DFT results

Calculations on one N2 molecule in amorphous phase of Sc<sub>2</sub>O<sub>3</sub> (at one cell's lowest site, centred 1.29 Å from the nearest atom of the undisturbed glass, closest contact N to Sc 2.36 Å) with r²SCAN+rVV10 (remark: not checked against measurements; a learned potential made the glass; bonds of the glass change; for the intact gas, which may also react with the glass) yield a solution energy (relative to the free gas, negative if bound) of 1.80 eV and a zero-point energy (ZPE) contribution to the energy of solution of 0.08 eV.
Calculations on the reaction Si<sub>3</sub>H<sub>8</sub>* → SiH<sub>3</sub>SiH<sub>2</sub>* + SiH<sub>3</sub>* on Si-terminated CoSi<sub>2</sub>(111) whose surface already holds 6.3 CH<sub>2</sub>CHCH<sub>2</sub> per nm² (1.12 nm² cell) with optB88-vdW//rev-vdW-DF2 (remark: the same calculation in rev-vdW-DF2 missed its lab check on clean surfaces' barriers; the surface itself rearranges; the search may have missed a lower arrangement of the layer; no saddle, and the path may rise further) yield a barrier along the proposed path, relative to the adsorbed reactant of 2.84 eV and a barrier along the proposed path, relative to the gas-phase reactant of 2.20 eV.
With RPBE//rev-vdW-DF2, we obtain for the reaction Al(N(CH3)2)3* + Ni(tmeda)Cl2* → Al(N(CH3)2)3Cl* + Ni(tmeda)Cl* on Al-terminated Ni2Al3(10-11) (tmeda: tetramethylethylenediamine) (remark: this method puts whole depositions too far uphill) a reaction energy E<sub>rxn</sub>, non-interacting separate adsorbates of 0.03 eV.
With LAK + Landauer transport, we obtain for a CsCl-type RuAl bicrystal with Ti-for-Ru substitution at its Σ5 (210)[001] symmetric tilt boundary (2.51 solute atoms per nm²) (remark: the same calculation in r2SCAN missed its lab check on pure metals' clean boundaries; the solute changed the boundary's structure; may not be converged) a RA_doped − RA_clean of 0.97 fΩ m², a RA product of 2.92 fΩ m², a R̄ of 79.5 % and a Landauer conductance per unit area of 0.2724 ×10¹⁵ S/m².
Calculations on the reaction Si-O + HCl → Si-Cl + H-O of one molecule with one Si-O bond in amorphous Si<sub>40</sub>O<sub>40</sub>N<sub>18</sub>C<sub>10</sub>H<sub>14</sub> cell representing SiOCN with 11 at.% H (at one 1.62 Å bond picked as typical, with the attacked Si bonded to 3 O and 1 N, and the leaving O to 2 Si at an angle of 120° to the bond) with PBE0-D3(BJ) on r²SCAN+rVV10 geometries (remark: the glass is a bond-switching model; the attacked bond doesn't fully break; a higher saddle may lie on the way) yield a calculated supercell bandgap at the Γ point in the transition state of 5.70 eV.
With RPBE//rev-vdW-DF2, we obtain for Rh(C<sub>2</sub>H<sub>4</sub>) on Rh(100) (remark: the same calculation in rev-vdW-DF2 missed its lab check) an E<sub>f</sub> [reference phases: Rh(s), CH<sub>4</sub>(g), H<sub>2</sub>(g)] of 2.11 eV.
With transition-state theory on PBEsol with r²SCAN+rVV10's prefactor, we obtain for an isolated Si adatom on the bare GaAs(110) surface (remark: the same calculation in r2SCAN+rVV10 missed its lab check on barriers; the adatom is metastable, as it's lower once it enters or rearranges the surface) an adatom hop rate per path along the easy diffusion direction at 25 °C of 1100 s⁻¹, an adatom hop rate per path along the easy diffusion direction at 100 °C of 92000 s⁻¹, an adatom hop rate per path along the easy diffusion direction at 250 °C of 1.4e+07 s⁻¹ and an adatom hop rate per path along the easy diffusion direction at 400 °C of 2.4e+08 s⁻¹.
Calculations on free-standing wz-GaN(0001) (bulk space group P6_3mc, thickness of 10 cation layers) (2×2 cell, with 1 × (N³⁻ added on the positive face and N³⁻ taken off on the negative face) per 35 Å² cell) with r²SCAN+rVV10 (remark: not checked against measurements) yield a tensile surface stress along the 6.37 Å in-plane lattice vector (compression negative) of -0.63 N/m, a tension-positive surface stress at right angles to the cell's 6.37 Å side of -0.64 N/m and a magnitude of the surface stress f<sub>xy</sub> (x along the 6.37 Å cell edge) of 0.00 N/m.
Calculations on bond scission in HCOOH* to give HCO* and OH* on Mo(110) with a pre-existing CH<sub>2</sub>CHCHCH<sub>2</sub> adlayer of density 1.8 nm⁻² (1.12 nm² cell) with RPBE//rev-vdW-DF2 (remark: the layer has a lower arrangement that the search missed) yield an activation energy from the adsorbed reactant of 0.17 eV, an E<sub>a</sub> of the reverse step, with the products adsorbed apart as the reference of 1.52 eV and a ΔE<sub>TS</sub> relative to the clean surface (gas-phase reference for both) of 0.09 eV.
Calculations on scission of surface-bound Ir(CO)<sub>2</sub> into surface-bound Ir(CO) and CO on Ir(100) with optB88-vdW//rev-vdW-DF2 (remark: the same calculation in rev-vdW-DF2 missed its lab check; DFT didn't follow the whole path) yield an activation energy from the adsorbed reactant of 0.10 eV.
Calculations on the aqueous cleavage of the Si-N bond of Si(OH)3-NHSi(OH)3 (a cluster model of silicon nitride) by water (3 further explicit waters, in pure water, a second alternative to the lowest path found, associative path) with ωB97M-V/SMD//B3LYP-D4 (remark: this method missed its lab check; ωB97M-V's Si-N barriers are far below those from measured etch rates) yield an effective activation Gibbs energy at 25 °C (maximum rise above the lowest preceding minimum, reactants included) of 77.2 kJ mol⁻¹.
With PBEsol on r²SCAN geometries, we obtain for an additional lithium atom in the amorphous ZrB<sub>2</sub> matrix (relaxed from the largest voids, mean over sites) (remark: the same calculation in r2SCAN missed its lab check; a learned potential made the glass; single hops understate the barrier to diffusion) an E<sub>m</sub> of the easiest single hop of 1.88 eV and a transition-state solution energy for the easiest hop, relative to bulk lithium of 2.07 eV.
Calculations on the O<sub>i</sub> defect in Ti<sub>2</sub>CN (I4<sub>1</sub>/amd, No. 141) (most stable site, O takes a site of N and pushes that atom out, O next to 6 Ti and 1 C, one N atom moved from its own site to a site of C, host C displaced off the lattice sites) with r2SCAN meta-GGA yield a d<sub>min</sub>(O-Ti) of 2.06 angstrom, a d<sub>min</sub>(O-C) of 2.41 angstrom and a distance from O to the nearest ideal N lattice site (vacant) of 0.27 angstrom.
Calculations on the Ca<sub>Al</sub>-Zn<sub>Al</sub> complex in alpha-Al<sub>2</sub>O<sub>3</sub> (R-3c, No. 167) (in its lowest form at each charge) with r2SCAN meta-GGA (remark: not checked against measurements) yield an acceptor ionization energy (0/-1) of 0.09 eV, a pressure derivative of the (0/-1) level position above the valence-band maximum of -11 meV/GPa and a pressure dependence of the (0/-1) level depth below E<sub>C</sub>, d(E<sub>C</sub> − E<sub>T</sub>)/dP of 61 meV/GPa.
With ωB97M-V/SMD//B3LYP-D4, we obtain for aqueous Si-H hydrolysis of the SiGe model cluster SiH(GeH<sub>3</sub>)(OH)-H by H2O (3 further explicit waters, in pure water, associative path) (remark: this method missed its lab check) a relative electronic energy of the pre-reactive complex (separated reactants set to zero) of -30.6 kJ mol⁻¹, an electronic energy of TS1 (Si–O bond formation and 2 H transfers) relative to the separated reactants of 44.6 kJ mol⁻¹, an electronic energy of INT (adduct) relative to infinitely separated reactants of 41.8 kJ mol⁻¹, an electronic energy of the second transition state (Si–H bond breaking with hydrogen transfer) with respect to the isolated reactants of 63.8 kJ mol⁻¹ and a relative electronic energy of the product complex (separated reactants set to zero) of -90.9 kJ mol⁻¹.
Calculations on an O atom (bonded to 2 In and 1 Zn; 2.62 Å from the defect) at interstitial H (charge -1; as H on metal; nearest metals Zn at 1.7 Å, In at 1.9 Å, Zn at 2.2 Å, Zn at 3.3 Å and In at 3.5 Å) in amorphous oxide with a metal composition of In:Ga:Zn = 5:1:6 with r2SCAN meta-GGA (remark: not checked against measurements; a learned potential made the glass; usually not the lowest form at this charge; without the cell's charged background, about 0.2 eV higher per unit of positive charge; with the core hole its sign may differ) yield an initial-state oxygen 1s core-electron binding energy minus its mean value in the film without defects of -0.41 eV and an initial-state O 1s core-level shift (CLS) from the same atom's binding energy in the pristine structure of -0.36 eV.